With PBE, we obtain for CoNiAl₂ (I4/mmm) a magnetic moment per atom of 0.17 μB per atom.

Calculations on an atomically thin sheet of CrNbSe₄ (P2/m) (2-layer stack) with rev-vdW-DF2 yield a magnetic moment per atom of 0.42 μB per atom.

With PBEsol, we obtain for CuVOTe (P4/nmm) a magnetic moment per atom of 0.52 μB per atom.

With PBE+D2, we obtain for tetragonal iron telluride (P4/nmm) a magnetic moment per atom of 1.08 μB per atom.

Calculations on a (100)-oriented MoMn surface (Cmmm) (film 10.9 angstroms in thickness) with PBE yield a magnetic moment per atom of 0.91 μB per atom.

With LDA, we obtain for a (110)-oriented RuCoAl₂ surface (P4/mmm) (film 4.1 angstroms in thickness) a magnetic moment per atom of 0.22 μB per atom.

With PBE, we obtain for a (11-20)-oriented IrCo surface (R-3m) (film 6.5 angstroms in thickness) a magnetic moment per atom of 0.92 μB per atom.

Calculations on a (110)-oriented Ni₂MnFe surface (P4/mmm) (film 7.4 angstroms in thickness) with LDA yield a magnetic moment per atom of 1.94 μB per atom.

With vdW-DF-cx, we obtain for a (001)-oriented FeCo₂ surface (Cmcm) (film 6.1 angstroms in thickness) a magnetic moment per atom of 1.92 μB per atom.

With LDA, we obtain for a (001)-oriented film of manganese selenide (≈10-Å-thick layer) a magnetic moment per atom of 1.92 μB per atom.

With PBEsol, we obtain for a (110)-oriented PdNi₃ surface (Pmmm) (film 8.3 angstroms in thickness) a magnetic moment per atom of 0.62 μB per atom.

With PBE, we obtain for Ti₂MnB₆ (R-3m) a magnetic moment per atom of 0.27 μB per atom.